Simulation summary

[r²SCAN] Sr2AgHfS5 (space group Cmc21, orthorhombic): worst-axis ρ0λ = 797 ×10⁻¹⁶ Ω m²
[r²SCAN] AuIn3Sn2S8 (space group R3m): worst-axis ρ0λ = 915 ×10⁻¹⁶ Ω m²
[r²SCAN] LaCeGe4 (space group I-4m2): worst-axis ρ0λ = 23.2 ×10⁻¹⁶ Ω m²
[r²SCAN] YPd4Au7 (space group P-1, triclinic): worst-axis ρ0λ = 18.2 ×10⁻¹⁶ Ω m²